Computed values

Crystal, Symmetry, Theory, Result
CuSbTe2, R3m, DFT (LDA), N(E) within ~0.2 eV of EF 0.442 states/eV per atom; mean magnitude of the group velocity on the Fermi surface 4.449 10⁵ m/s
CrTi6C4Zr, P-6m2, PET-OMat-S (machine-learned potential), E_form -0.56 eV per atom